Calculated properties

formula	case	functional	remark	result
O-deficient site (V_O) with added N close to the a-SiO2/a-InGaZnO4 interface	1.3 Å from interface 1 on the amorphous InGaZnO4 side	HSE06	one site in one model; the glass itself may hold the carrier; the passivant doesn't stay bonded at the defect; includes a wider rearrangement of the stack; this method missed its lab check	+3/0 trap level above the valence band edge of amorphous InGaZnO4 1.68 eV
O-deficient site (V_O) with added N close to the a-Al2O3/a-InGaZnO4 interface	5.1 Å from interface 2 on the amorphous Al2O3 side	r2SCAN	one site in one model; includes a wider rearrangement of the stack; the same calculation in HSE06 missed its lab check	+2/+1 trap level above the valence band edge of amorphous InGaZnO4 1.22 eV; +2/0 trap level above the valence band edge of amorphous InGaZnO4 1.17 eV; +1/0 trap level above the valence band edge of amorphous InGaZnO4 1.12 eV